ordered Hf0.5Zr0.5O2 (Pc, monoclinic), Y(Zr)–Y(Hf) center, polar orthorhombic phase, Hf and Zr in alternate (001) planes, charge -1, spin 1/2, about C1 symmetry, nucleus: Hf with 7 O at 2.05 to 2.21 Å, 2.16 Å from the atom with the most spin / hybrid DFT (HSE06) (remark: this charge is never the stable one) / ∫(ρ↑ − ρ↓) dV over the atom's Voronoi cell -0.018 electrons / atomic s spin population ρs (PAW sphere) -0.001 electrons / p-projected spin magnetization within the atom's PAW sphere -0.001 electrons / d-orbital spin population in the atom's PAW sphere -0.018 electrons
reaction Ti(N(CH3)2)4* → Ti(N(CH3)2)3* + N(CH3)2* on Si-terminated C54-TiSi2(111) precovered with 8.8 Si per nm², 1.82 nm² cell / RPBE//rev-vdW-DF2 (remark: the barrier may be far too high, as the path may not begin at the reactant's lowest pose; the search may have missed a lower arrangement of the layer; the clean surface was searched harder than the layer; it binds differently on the clean surface; the clean surface's cell may differ in width) / transition-state destabilisation relative to the clean surface, both energies referenced to the gas (positive = less stable) 0.52 eV